Within HSE06, cubic Cs3F6Tb (space group Fm-3m, No. 225) (remark: 4f levels left out) is found to have a calculated min. direct gap of 7.75 eV.